First-principles data

compound; space group; case; functional; remark; result; expt.
GaAlSb2; Cm; -; PBEsol; -; energy of formation -0.1 eV per atom; -
cubic SrHfO3; Pm-3m; at 4.5 GPa; r2SCAN; doubtful; "elastic constant C11 406.7 GPa; Poisson's ratio (Hill average) 0.256; longitudinal speed of sound in a polycrystal 6.703 km/s"; SrHfO3 (orthorhombic perovskite, Pnma) at ambient pressure: longitudinal speed of sound 6118 m/s (ceramic, 298 K, 91% dense, ultrasonic pulse-echo)
ordered SnS₀.₅Se₀.₅; #25; uniaxial strain ∥ [010]: -1.5%; PBEsol; -; "lattice constant a 4.140 Å; lattice constant b 5.767 Å; lattice constant c 4.177 Å; density 5.802 g/cm³; mean distance to the nearest neighbour 2.844 Å; shortest distance from S to its first shell of neighbours 2.801 Å"; -
CaBiI; Fmmm; -; MACE-MPA-0 (machine-learned potential); -; volume 36 Å³ per atom; -